Calculated properties

Experimentally, MnCl2 (R-3m) has a density of 2.93 g/cm³ and a cohesive energy of 240.4 kcal/mol, or 3.475 eV per atom. According to r2SCAN+rVV10, MnCl2 (P-3m1) has a volumetric mass density of 3.11 g/cm3, a formation energy ΔE$_{cp}$ relative to the most competing phases of -412 meV/atom and an atomisation energy per atom of 3.68 eV per atom.

According to HSE06 hybrid DFT, M-fergusonite lutetium orthoniobate has a magnetic moment per atom of 0.00 μB/atom.

At the r2SCAN meta-GGA level, Ag$_{2}$Nb$_{3}$O$_{9}$ (P1, #1) shows a maximum local magnetic moment of 0.40 Bohr magnetons, a saturation magnetization of 0.07 T, a Fermi-level spin polarization magnitude of 100 % and an E(lowest non-FM order) − E(FM) of 6 meV per magnetic atom.

According to HSE06 hybrid DFT, NaNbS$_{6}$ (Cc, #9) has a calculated band-gap energy of 1.80 eV.

According to r2SCAN+rVV10, Cs2MgHg2S4 (Ibam) has a G of 14 GPa and an elastic modulus of 36 GPa.

According to G0W0 with the Wannier-Mott model (from r2SCAN), BSe (P63mc) (remark: estimated for the indirect exciton, with the direct one at 3.90 eV, and with the binding by the Wannier-Mott model) has a calculated optical bandgap at the G0W0/BSE level of 2.84 eV.

At the HSE06 hybrid DFT level, Rb$_{6}$V$_{2}$O$_{7}$(O$_{2}$) (P2$_{1}$, #4) shows a calculated E$_{g}$^dir of 4.94 eV and a calculated band gap with SOC of 4.91 eV.

According to HSE06 hybrid DFT, LiHg$_{2}$AlO$_{4}$ (Pc, #7) has a calculated E$_{g}$^dir of 3.34 eV.

According to r2SCAN meta-GGA, spinel Ni$_{2}$CoS$_{4}$ has a volumetric mass density of 4.71 g/cm3, a formation energy ΔE$_{cp}$ relative to the most competing phases of 38 meV/atom, an atomisation energy per atom of 4.18 eV per atom and a density of states at the Fermi level of 0.39 per eV per atom.

According to r2SCAN+rVV10, TiSnMoO7 (P21/c) has a volumetric mass density of 5.38 g/cm3, a formation energy ΔE$_{cp}$ relative to the most competing phases of 43 meV/atom and an atomisation energy per atom of 5.83 eV per atom.

At the r2SCAN meta-GGA level, the (100) face of nickel(II) aluminate (Imma, #74) shows a surface energy of 1.79 J/m2.

According to r2SCAN meta-GGA, a neutral O vacancy in Ba8Sc3HfTa4O24 (Pm-3m) (O-rich) has an energy of formation of 7.00 eV.

At the r2SCAN+rVV10 level, Ru3GaAs2 (Pnma) shows a magnetic moment per atom of 0.00 μB/atom.

At the r2SCAN meta-GGA level, Ag$_{4}$Cd$_{2}$Al$_{3}$ (P6$_{3}$/mmc, #194) shows a G of 36 GPa and an elastic modulus of 95 GPa.

At the r2SCAN meta-GGA level, Zr2Si2SbSe (P4/nmm) shows a magnetic moment per atom of 0.00 μB/atom.

At the RPBE level, the (10-10) face of palladium(IV) oxide (P6$_{3}$mc, #186) shows a DFT-RPBE OH adsorption energy of 1.14 eV, a DFT-RPBE OOH adsorption energy of 4.33 eV and a ΔE_OH* − ΔE_OOH* calculated with RPBE of -3.19 eV.

According to r2SCAN meta-GGA, the (100) surface of Li2MgNi2CuAs3 (Amm2) (no spin) has a surface energy of 0.93 J/m2.

According to r2SCAN+rVV10, GaAl$_{2}$Te$_{3}$ (C2/m, #12) has a calculated band-gap energy of 1.59 eV.

According to r2SCAN meta-GGA, BiTeO4 (Cc) has a magnetic moment per atom of 0.00 μB/atom.

According to r2SCAN meta-GGA, normal spinel Mg2TiO4 (Fd-3m) has an optical dielectric constant calculated with r2SCAN of 3.56.

According to r2SCAN meta-GGA, ternary skutterudite Ge$_{3}$Ir$_{2}$S$_{3}$ (R-3, #148) has an atomic volume of 18.1 Å3/atom.

At the rev-vdW-DF2 level, gallium(II) oxide (Pbca, #61) shows a formation energy from the elements of -1.67 eV per atom.

According to r2SCAN meta-GGA, Y$_{3}$TaN$_{4}$ (C2/m, #12) has a formation energy from the elements of -1.75 eV per atom.

At the r2SCAN+rVV10 level, a neutral Se vacancy in LaYCdSe4 (Imma) (Se-rich) shows an energy of formation of 3.10 eV.